Simulation summary

formula	symmetry	case	method	remark	transverse orbital magnetoresistance Δρ/ρ (averaged over three axes, with field times mean free path at 100 T nm) [%]	transverse orbital magnetoresistance Δρ/ρ (averaged over three axes, with field times mean free path at 1000 T nm) [%]	longitudinal orbital magnetoresistance Δρ/ρ (averaged over three axes, with field times mean free path at 100 T nm) [%]	longitudinal orbital magnetoresistance Δρ/ρ (averaged over three axes, with field times mean free path at 1000 T nm) [%]
hexagonal HfCuGa	P63/mmc, hexagonal	r2SCAN structure	HSE06 + Boltzmann transport with a constant mean free path	not checked against measurements; the lattice has imaginary phonons at 295 K in one or more functionals	1.2	37	0.62	15